formula & symmetry & case & functional & remark & result \\
\hline
sinoite (Si$_2$N$_2$O) & - & point defect Co$_{Si}$, charge -2, spin 3/2, about C1 symmetry, nucleus: O with 1 Si at 1.56 Å and 1 Co at 1.87 Å, 1.87 Å from the atom with the most spin & DD-PBE0 on HSE06 geometries & - & ¹⁷O isotropic hyperfine coupling constant -14.3 MHz; uniaxial hyperfine constant b of the oxygen-17 nucleus (A∥ = a + 2b) -1.87 MHz; ¹⁷O quadrupole coupling constant -2.54 MHz; Voronoi spin population of the atom 0.069 electrons \\
amorphous Al2O3 on amorphous InGaZnO4 & - & O atom (bonded to 3 Al at 1.77 to 1.95 Å; 2.9 Å from the defect's centre; 2.7 Å into the amorphous Al2O3 from the interface) at an O vacancy with added S (charge 0; 5.3 Å into the amorphous Al2O3 from the interface) in a stack & HSE06 ΔSCF & atoms' shifts narrowly missed their lab check; one small model of the interface & ΔBE(O 1s) vs. the interior mean of defect-free amorphous Al$_2$O$_3$ -0.39 eV \\
regular Si-Si bond with added OH near the interface of nitrided SiO2 on Si(001) & - & depth in Si = 1.2 Å, relative to interface 1 & HSE & one site in one model & total spin magnetic moment (q = +1) 0.00 Bohr magnetons \\
amorphous Ga-Zn oxide (Ga:Zn = 1:1) & - & O atom (bonded to 1 Ga and 2 Zn; 3.65 Å from the defect) at interstitial H (charge -1; as a hydroxyl; nearest metals Zn at 2.5 Å, Ga at 2.6 Å, Ga at 2.6 Å, Zn at 2.7 Å and Zn at 2.9 Å) & r²SCAN & such values missed their lab check; a learned potential made the glass; metals trap two of the electrons & ¹⁷O quadrupole coupling C_Q (eQV_zz/h) 5.29 MHz; EFG asymmetry parameter η 0.23 \\
surface reaction N$_2$H$_4$(ads) + Br(ads) → NH$_2$NH(ads) + HBr(ads) on Mo(321) bearing 6.3 preadsorbed Br per nm² & - & 1.11 nm² of surface per periodic cell & harmonic transition-state theory on r²SCAN+rVV10//rev-vdW-DF2 & the same calculation in rev-vdW-DF2 missed its lab check on clean surfaces' barriers; the layer rearranges into a higher form than its reference, and a lower one may exist & log10(k$_f$/s⁻¹) at 200 °C, per site at unit coverages -5.2; log10(k$_f$/s⁻¹) at 300 °C, per site at unit coverages -2.0; log10(k$_f$/s⁻¹) at 400 °C, per site at unit coverages 0.3; 300 °C reverse rate constant per site at unit coverages, log10(k/s⁻¹) 7.0 \\
a-In-Ga-O (cation ratio In:Ga = 1:2) & - & 108 O atoms, defect-free, melt-quenched sample 7 & LAK on r²SCAN geometries & such values missed their lab check; a learned potential made the glass & avg. ¹⁷O QCC magnitude (C_Q, all sites) 4.25 MHz; magnitude of the ¹⁷O quadrupole coupling constant C_Q averaged over the 82 atoms with 3 metal nearest neighbors 4.67 MHz; magnitude of the ¹⁷O quadrupole coupling constant C_Q averaged over the 24 atoms with 4 metal nearest neighbors 2.72 MHz \\
the reaction Ir(CH2CHCH2)3* → Ir(CH2CHCH2)2(CH2CHCH)* + H* on Ir(211) precovered with 7.7 O per nm² & - & 1.82 nm² cell & rev-vdW-DF2 & this method missed its lab check on clean surfaces' barriers & barrier height from the adsorbed reactant to the transition state 0.66 eV; transition-state energy referenced to the vapor-phase reactant -1.49 eV \\
prereaction complex for the ligand exchange PtCl2(CO)2(g) + Ga(CH3)3(g) → Pt(CH3)Cl(CO)2(g) + Ga(CH3)2Cl(g) & - & spin-zero state & ωB97X-D3(BJ) & - & S$_{rel}$ (298 K, 1 bar, separated reactants as zero) -167.1 J/(mol K); sum of Hirshfeld charges on the atoms of the first reactant 0.25 e \\
ZnS & F-43m & P on S's site at the Zn core of the 30° Shockley partial, Burgers vector 1/6⟨112⟩, line along ⟨110⟩, glide plane (111), core structure: glide set, unreconstructed, one defect per 15.2 Å of line & HSE06 on r²SCAN geometries & the same calculation in r2SCAN missed its lab check in Si; includes the potential of a charged line, which depends on the cell & E$_b$ to the dislocation (q = -1, E$_b$ > 0 attractive) 0.88 eV \\
orthorhombic MgZnO$_2$ & Pmc2$_1$, #26 & point defect Ru$_{i}$, ordered alloy, elemental reference states for all atomic chemical potentials & HSE & a lower state may be missing; a hybrid suits this metal reservoir poorly; not checked against measurements & defect formation energy at mid-gap 3.70 eV; defect charge state q (E$_F$ at midgap) 2 e; formation energy E$_f$ of the defect with charge +4 for a Fermi level at the top of the valence band -1.62 eV; formation energy E$_f$ of the defect with charge +3 for a Fermi level at the top of the valence band -1.27 eV; formation energy E$_f$ of the defect with charge +2 for a Fermi level at the top of the valence band -0.16 eV; formation energy E$_f$ of the defect with charge 0 for a Fermi level at the top of the valence band 6.13 eV \\
a-InGaZnO$_4$ (low density, 4.75 g/cc) & - & In atom (neighbours O at 2.07, 2.15, 2.22, 2.22, 2.24 and 2.25 Å; nearest metal Zn at 2.99 Å; 6.53 Å from the defect) at interstitial H (charge 0; as a hydroxyl; nearest metals Ga at 2.4 Å, Zn at 2.6 Å, In at 2.7 Å, Ga at 3.2 Å and Zn at 3.2 Å) & HSE06 on r²SCAN geometries & a learned potential made the glass; it may ionize in a larger cell & l = 0 component of the spin population in the atom's PAW augmentation sphere 0.004 electrons; atomic p spin population (PAW sphere) 0.000 electrons; local d spin magnetization in the PAW sphere 0.000 electrons \\
amorphous In-Ga-Zn-O (In:Ga:Zn = 4:1:1) & - & O atom (bonded to 2 In and 1 Ga; 3.00 Å from the defect) at an O vacancy (charge 0; the missing O was bonded to 3 In and 1 Zn; nearest metals In at 1.9 Å, In at 2.2 Å, Zn at 2.5 Å, In at 2.6 Å and Ga at 3.2 Å) & LAK on r²SCAN geometries & such values missed their lab check; a learned potential made the glass & ¹⁷O quadrupole coupling C_Q (eQV_zz/h) 4.93 MHz \\
hexagonal TaN & P$\bar{6}$2m, #189 & point defect Rh$_{N}$, element-rich limits at μ$_i$ = μ$_i$(pure element) or where a vacancy formation energy reaches zero, other compounds neglected & r²SCAN & not checked against measurements; may not be converged with the cell's size & Rh impurity formation energy in the Ta-rich limit, referenced to bulk Rh 4.94 eV; Rh impurity formation energy in the N-rich limit, referenced to bulk Rh 7.64 eV \\
bare GaP(110) & - & etch step CF4(g) → CF3 (near the surface, with no covalent bond to it) + F (on 1 Ga) (CF4 breaking its C-F bond), 1.25 nm² cell & transition-state theory on HSE06-D3(BJ)//r²SCAN+rVV10 & not checked against measurements; a spin crossing wasn't calculated & log10(rate/s⁻¹) per free site, from the gas at 1 Torr and 25 °C -34.6; log10(rate/s⁻¹) per free site, from the gas at 1 Torr and 250 °C -18.0; log10(rate/s⁻¹) per free site, from the gas at 1 Torr and 600 °C -8.9; log10 of the surface reaction rate constant in s⁻¹ at 25 °C, from the adsorbed state -27.1; log10 of the surface reaction rate constant in s⁻¹ at 250 °C, from the adsorbed state -9.6 \\
GaN & - & (P$_{N}$–Be$_{Ga}$) defect complex, charge 0, spin 1/2, about Cs symmetry, nucleus: Ga with 4 N at 1.94 to 1.95 Å, 4.77 Å from the atom with the most spin, mean of 2 alike & PBEsol on HSE06 geometries & - & ⁶⁹Ga quadrupole coupling constant 2.93 MHz; Voronoi spin population of the atom 0.009 electrons \\
substitutional F on the O site in amorphous Ga-Zn-O (Ga:Zn = 1:5) & - & O site with Ga–O = 1.80 Å and Zn–O = 1.89, 1.98 Å before defect formation & DD-PBE0 & a learned potential made the glass; not checked against measurements; one site in one model & Fermi level, counted upwards from the conduction band minimum, at which the ion takes two electrons and parts into a neutral O vacancy and a distant ion (charge +1) -0.07 eV \\
hydroxylated (001) face of anatase-phase TiO$_2$ bearing 4.7 terminal OH groups per square nanometer & - & surface O atom (bonded to 2 Ti, and to Si of the adsorbate; 0.7 Å below the adsorbate-free surface's top heavy atom) beside intact adsorbed SiCl4, adsorption density 0.78 nm⁻² & PBEsol ΔSCF on r²SCAN+rVV10 geometries & its lab check passed, but had no case like this; the real surface's full reconstruction is left out & O 1s BE (vs. E$_{vac}$ of the adsorbate-free surface, one-point calibration to experiment) 536.83 eV; O 1s binding energy shift relative to the substrate peak 1.14 eV \\
Ge–H bond of the SiGe model cluster Ge(SiH$_3$)$_3$–H oxidized by aqueous CH3C(O)OOH in the presence of HF & - & 3 extra waters included explicitly, relative to the preassociated etchant at 1 M, single-step oxidation path & PBE0-D3(BJ)/SMD//B3LYP-D4 & this method missed its lab check; B3LYP-D4 and ωB97M-V disagree, so the saddle may be misplaced; ωB97M-V's barriers for Ge and SiGe are far above those from measured etch rates & ΔG‡(25 °C, largest rise from reactants or any earlier minimum) 97.6 kJ mol⁻¹; decadic logarithm of the Eyring–Polanyi rate per bond in s⁻¹ at 25 °C with the pre-formed etchant complex at 1 mol dm⁻³ -4.3 \\
Al-N hydrolysis TS in water, AlF$_2$(H$_2$O)-NHAl(OH)$_2$(H$_2$O) cluster model of AlN & - & 3 further explicit waters, in pure water, hydrolysis; at this point: Al-N breaks & B3LYP-D4/C-PCM & - & Al(central)–N(leaving) bond length 3.000 Å; absolute value of the imaginary frequency 89 cm^-1 \\
reaction RuCp2* → Ru(Cp)* + (Cp)* on Al-terminated RuAl(100) precovered with 22.3 Ru per nm² & - & 1.61 nm² of surface per periodic cell & harmonic transition-state theory on optB88-vdW//rev-vdW-DF2 & the same calculation in rev-vdW-DF2 missed its lab check on clean surfaces' barriers; the program warned about an electronic state; the search may have missed a lower arrangement of the layer; may be too fast, as any rise to the separated fragments isn't counted & common logarithm of the reaction probability per molecule striking the surface from the gas at 300 °C 0.0 \\
4H-SiC & - & complex formed by vanadium substituting for Si and a C antisite on the Si site, 4H polytype, charge 0, spin 1/2, on the quasi-cubic site of Si and the quasi-cubic site of Si, about C1 symmetry, nucleus: C with 1 C at 1.62 Å, 2 Si at 1.93 to 1.94 Å and 1 V at 1.99 Å, 1.99 Å from the atom with the most spin & HSE & - & isotropic ¹³C hyperfine coupling constant -22.5 MHz; dipolar ¹³C hyperfine coupling constant T (A∥ = a$_{iso}$ + 2T) -1.50 MHz; Voronoi spin population of the atom -0.030 electrons; local s-channel spin population (PAW-sphere projection) -0.004 electrons; PAW-sphere p spin population of the atom -0.029 electrons \\
amorphous-phase HfSiO$_4$ & - & reaction Hf-O + CH3OH → Hf-OCH3 + H-O of one molecule with one Hf-O bond, at one 1.98 Å bond picked for a low transition state, with the attacked Hf bonded to 6 O, and the leaving O to 1 Si and 1 Hf at an angle of 142° to the bond, in the product & r²SCAN+rVV10 & a learned potential made the glass; other bonds change too; the attacked bond doesn't fully break & Bader charge on Hf at the site of attack 2.67 e; Bader charge on the leaving O atom -1.48 e; Bader charge on the O atom of the molecule -1.23 e; Bader charge q(H) of the transferred atom 0.68 e \\
gas-phase protolysis Ir(acac)(CO)$_2$ + PH$_3$ → Ir(PH$_2$)(CO)$_2$ + Hacac & - & Hacac: acetylacetone (enol), acac: acetylacetonate & PW6B95-D3(BJ)//ωB97X-D3(BJ) & the same calculation in ωB97M-V missed its lab check on transition metals' reaction enthalpies & reaction enthalpy ΔH$_r$ (298 K) 135.9 kJ mol⁻¹ \\
bare Co(0001) & - & ordered monolayer of the thiol C18H38S (R-SH → RS* + ½ H2, R = octadecyl), 5.44 molecules per nm², 2 per cell & optB88-vdW on rev-vdW-DF2 geometries & not checked against measurements & reaction energy per molecule relative to the uncoated surface and gas-phase molecules (negative = favorable) -3.73 eV \\